## amorphous InGaZnO4 of low density (4.75 g/cm³), O atom (bonded to 1 In and 2 Ga; 3.64 Å from the defect) at interstitial H (charge -1; as H on metal; nearest metals In at 1.9 Å, Zn at 1.9 Å, In at 2.3 Å, Ga at 3.1 Å and In at 3.3 Å)
HSE06 on r²SCAN geometries results
remark: such values missed their lab check; a learned potential made the glass; usually not the lowest form at this charge; includes a lasting rearrangement of the glass
NQCC C_Q for ¹⁷O: 4.50 MHz

## amorphous In2O3 (a-In2O3), O atom (bonded to 4 In at 2.08 to 2.25 Å), quenched structure 4, no defects
r²SCAN with semicore states results
remark: such values missed their lab check; a learned potential made the glass
NQCC C_Q for ¹⁷O: -2.32 MHz

## amorphous indium gallium zinc oxide with an atomic ratio of In:Ga:Zn = 1:2:1, O atom (bonded to 1 In and 2 Ga; 3.38 Å from the defect) at interstitial H (charge +1; as a hydroxyl; nearest metals In at 2.5 Å, Ga at 2.5 Å, In at 2.6 Å, Ga at 3.0 Å and Ga at 3.0 Å)
LAK on r²SCAN geometries results
remark: such values missed their lab check; a learned potential made the glass; includes a lasting rearrangement of the glass
NQCC C_Q for ¹⁷O: 6.10 MHz

## amorphous In-Ga-Zn oxide (In:Ga:Zn = 3:1:2), O atom (bonded to 3 In and 1 Ga; 2.98 Å from the defect) at interstitial H (charge -1; as H on metal; nearest metals Ga at 1.7 Å, In at 1.9 Å, Zn at 2.2 Å, Ga at 3.0 Å and In at 3.4 Å)
HSE06 on r²SCAN geometries results
remark: such values missed their lab check; a learned potential made the glass; the structure isn't a minimum in HSE06; usually not the lowest form at this charge
NQCC C_Q for ¹⁷O: 2.91 MHz

## amorphous GaZnO_x (Ga/Zn = 5/1), O atom (bonded to 2 Ga and 1 Zn at 1.84 to 1.93 Å), quenched structure 1, no defects
r²SCAN results
remark: such values missed their lab check; a learned potential made the glass
NQCC C_Q for ¹⁷O: 5.25 MHz
EFG tensor asymmetry: 0.23

## amorphous Ga2O3, O atom (bonded to 3 Ga at 1.81 to 2.23 Å), defect-free, quenched sample 3
HSE06 on r²SCAN geometries results
remark: such values missed their lab check; a learned potential made the glass
NQCC C_Q for ¹⁷O: 4.34 MHz

## amorphous InZnO_x (In/Zn = 1/3), O atom (bonded to 2 In and 1 Zn at 1.93 to 2.14 Å), quenched structure 2, no defects
LAK on r²SCAN geometries results
remark: such values missed their lab check; a learned potential made the glass
NQCC C_Q for ¹⁷O: 4.33 MHz

## amorphous indium gallium zinc oxide with an atomic ratio of In:Ga:Zn = 5:1:3, O atom (bonded to 2 In and 2 Zn; 2.51 Å from the defect) at interstitial H (charge +1; as a hydroxyl; nearest metals Ga at 2.4 Å, Zn at 2.5 Å, Zn at 2.6 Å, Zn at 3.1 Å and Ga at 3.2 Å)
r²SCAN results
remark: such values missed their lab check; a learned potential made the glass; includes a lasting rearrangement of the glass; the sign means little, as η is near 1
NQCC C_Q for ¹⁷O: 1.31 MHz
EFG tensor asymmetry: 0.95

## amorphous indium gallium zinc oxide with an atomic ratio of In:Ga:Zn = 3:1:1, O atom (bonded to 3 In; 2.90 Å from the defect) at an O vacancy (charge 0; the missing O was bonded to 2 In, 1 Ga and 1 Zn; nearest metals In at 1.4 Å, Ga at 1.7 Å, Zn at 2.5 Å, In at 2.5 Å and In at 3.7 Å)
HSE06 on r²SCAN geometries results
remark: such values missed their lab check; a learned potential made the glass
NQCC C_Q for ¹⁷O: 5.60 MHz

## amorphous GaZnO_x (Ga/Zn = 2/1), O atom (bonded to 3 Ga; 3.30 Å from the defect) at interstitial H (charge +1; as a hydroxyl; nearest metals Zn at 2.2 Å, Zn at 2.4 Å, Zn at 2.5 Å, Ga at 2.7 Å and Zn at 2.9 Å)
HSE06 on r²SCAN geometries results
remark: such values missed their lab check; a learned potential made the glass
NQCC C_Q for ¹⁷O: 3.88 MHz

## amorphous indium gallium zinc oxide with an atomic ratio of In:Ga:Zn = 5:1:6, O atom (bonded to 1 In and 3 Zn at 1.97 to 2.13 Å), quenched structure 4, no defects
LAK on r²SCAN geometries results
remark: such values missed their lab check; a learned potential made the glass
NQCC C_Q for ¹⁷O: 2.92 MHz

## amorphous indium gallium zinc oxide with an atomic ratio of In:Ga:Zn = 2:2:1, O atom (neighbours Zn at 1.97 Å (which has 4 O), In at 2.10 Å (5 O), In at 2.15 Å (5 O), In at 2.55 Å (6 O); 3.25 Å from the defect) at interstitial H (charge -1; as H on metal; nearest metals Ga at 1.6 Å, In at 2.7 Å, Zn at 2.8 Å, In at 3.1 Å and Ga at 3.5 Å)
r²SCAN results
remark: such values missed their lab check; a learned potential made the glass; usually not the lowest form at this charge; includes a lasting rearrangement of the glass
NQCC C_Q for ¹⁷O: 3.32 MHz
EFG tensor asymmetry: 0.57

## amorphous InGaO_x (In/Ga = 3/1), O atom (bonded to 4 In; 2.77 Å from the defect) at an O vacancy (charge 0; the missing O was bonded to 3 In; nearest metals In at 1.7 Å, In at 2.0 Å, In at 2.1 Å, In at 3.7 Å and In at 3.7 Å)
LAK on r²SCAN geometries results
remark: such values missed their lab check; a learned potential made the glass; the structure isn't a minimum in HSE06; it may ionize in a larger cell
NQCC C_Q for ¹⁷O: -2.56 MHz

## amorphous In-Ga-Zn oxide (In:Ga:Zn = 4:2:3), O atom (bonded to 3 In and 1 Zn at 1.87 to 2.27 Å), defect-free, quenched sample 1
r²SCAN with semicore states results
remark: such values missed their lab check; a learned potential made the glass
NQCC C_Q for ¹⁷O: 1.32 MHz

## amorphous In-Ga-Zn oxide (In:Ga:Zn = 1:1:2), O atom (bonded to 2 In and 2 Zn; 3.39 Å from the defect) at interstitial H (charge +1; as a hydroxyl; nearest metals Zn at 2.5 Å, Zn at 2.6 Å, Zn at 2.6 Å, Zn at 2.9 Å and Zn at 3.0 Å)
HSE06 on r²SCAN geometries results
remark: such values missed their lab check; a learned potential made the glass; includes a lasting rearrangement of the glass
NQCC C_Q for ¹⁷O: -1.57 MHz

## amorphous InZnO_x (In/Zn = 1/2), O atom (bonded to 1 In and 3 Zn; 3.85 Å from the defect) at an O vacancy holding two H (charge +2; as one H on metal and a hydroxyl; the missing O was bonded to 2 In and 2 Zn; nearest metals Zn at 2.0 Å, In at 2.1 Å, In at 2.6 Å, Zn at 3.0 Å and Zn at 3.0 Å)
LAK on r²SCAN geometries results
remark: such values missed their lab check; a learned potential made the glass
NQCC C_Q for ¹⁷O: 2.95 MHz

## amorphous In-Ga oxide (In:Ga = 1:1), O atom (bonded to 4 In; 2.96 Å from the defect) at interstitial H (charge -1; as H on metal; nearest metals In at 1.8 Å, Ga at 2.3 Å, Ga at 2.9 Å, In at 3.0 Å and Ga at 3.2 Å)
HSE06 on r²SCAN geometries results
remark: such values missed their lab check; a learned potential made the glass; usually not the lowest form at this charge
NQCC C_Q for ¹⁷O: -3.75 MHz

## amorphous InZnO_x (In/Zn = 1/1), O atom (bonded to 4 Zn; 1.81 Å from the defect) at an O vacancy holding two H (charge +2; as one H on metal and a hydroxyl; the missing O was bonded to 3 In and 1 Zn; nearest metals Zn at 1.9 Å, In at 2.2 Å, In at 2.2 Å, In at 2.7 Å and Zn at 3.3 Å)
LAK on r²SCAN geometries results
remark: such values missed their lab check; a learned potential made the glass; the structure isn't a minimum in HSE06
NQCC C_Q for ¹⁷O: 2.04 MHz

## amorphous GaZnO_x (Ga/Zn = 1/5), O atom (bonded to 4 Zn; 2.77 Å from the defect) at an O vacancy holding one H (charge +1; as H on metal; the missing O was bonded to 1 Ga and 2 Zn; nearest metals Ga at 1.9 Å, Zn at 2.0 Å, Zn at 2.6 Å, Zn at 2.8 Å and Zn at 2.9 Å)
r²SCAN results
remark: such values missed their lab check; a learned potential made the glass; includes a lasting rearrangement of the glass
NQCC C_Q for ¹⁷O: -2.05 MHz
EFG tensor asymmetry: 0.88

## amorphous indium gallium zinc oxide with an atomic ratio of In:Ga:Zn = 1:4:1, O atom (bonded to 1 In, 1 Ga and 1 Zn; to 1 In, 1 Ga and 2 Zn without the defect; 3.25 Å from the defect) at interstitial H (charge -1; as a hydroxyl; nearest metals Ga at 2.4 Å, Zn at 2.6 Å, In at 2.8 Å, In at 2.9 Å and Ga at 3.2 Å)
HSE06 on r²SCAN geometries results
remark: such values missed their lab check; a learned potential made the glass; metals trap two of the electrons, and in HSE06 such forms are almost never as stable as charge +1
NQCC C_Q for ¹⁷O: 5.08 MHz

## amorphous InZnO_x (In/Zn = 2/1), O atom (bonded to 3 In and 1 Zn; to 2 In and 1 Zn without the defect; 3.42 Å from the defect) at interstitial H (charge -1; as a hydroxyl; nearest metals In at 2.5 Å, In at 2.8 Å, In at 2.8 Å, In at 3.1 Å and In at 3.4 Å)
LAK on r²SCAN geometries results
remark: such values missed their lab check; a learned potential made the glass; metals trap two of the electrons, and in HSE06 such forms are almost never as stable as charge +1; includes a lasting rearrangement of the glass
NQCC C_Q for ¹⁷O: 2.52 MHz

## amorphous In-Ga-Zn oxide (In:Ga:Zn = 1:3:6), O atom (bonded to 1 In, 1 Ga and 1 Zn; 2.18 Å from the defect) at interstitial H (charge +1; as a hydroxyl; nearest metals Zn at 2.5 Å, Zn at 2.5 Å, Zn at 2.5 Å, In at 2.6 Å and Zn at 3.1 Å)
LAK on r²SCAN geometries results
remark: such values missed their lab check; a learned potential made the glass
NQCC C_Q for ¹⁷O: 5.11 MHz

## amorphous InGaO_x (In/Ga = 1/2), O atom (bonded to 1 In and 2 Ga; to 3 Ga without the defect; 1.99 Å from the defect) at an O vacancy (charge +2; the missing O was bonded to 2 In and 1 Ga; nearest metals Ga at 2.1 Å, In at 2.4 Å, In at 2.7 Å, Ga at 3.0 Å and Ga at 3.4 Å)
r²SCAN results
remark: such values missed their lab check; a learned potential made the glass
NQCC C_Q for ¹⁷O: 6.50 MHz
EFG tensor asymmetry: 0.32

## amorphous indium gallium zinc oxide with an atomic ratio of In:Ga:Zn = 2:1:2, O atom (bonded to 1 In, 1 Ga and 2 Zn; to 1 In, 1 Ga and 3 Zn without the defect; 3.41 Å from the defect) at an O vacancy (charge +2; the missing O was bonded to 1 In and 2 Ga; nearest metals Ga at 2.6 Å, In at 2.7 Å, Ga at 2.8 Å, Zn at 3.3 Å and Ga at 3.3 Å)
HSE06 on r²SCAN geometries results
remark: such values missed their lab check; a learned potential made the glass
NQCC C_Q for ¹⁷O: 2.60 MHz

## amorphous In-Ga-Zn oxide (In:Ga:Zn = 4:1:1), O atom (bonded to 1 In, 2 Ga and 1 Zn; 3.39 Å from the defect) at an O vacancy holding one H (charge -1; as H on metal; the missing O was bonded to 3 In and 1 Zn; nearest metals Ga at 1.7 Å, In at 1.7 Å, In at 2.5 Å, In at 2.9 Å and Zn at 3.2 Å)
r²SCAN results
remark: such values missed their lab check; a learned potential made the glass; metals trap two of the electrons, and in HSE06 such forms are almost never as stable as charge +1
NQCC C_Q for ¹⁷O: 1.58 MHz
EFG tensor asymmetry: 0.14

## amorphous In-Ga oxide (In:Ga = 2:1), O atom (bonded to 3 In at 2.08 to 2.26 Å), defect-free, quenched sample 2
HSE06 on r²SCAN geometries results
remark: such values missed their lab check; a learned potential made the glass
NQCC C_Q for ¹⁷O: 5.47 MHz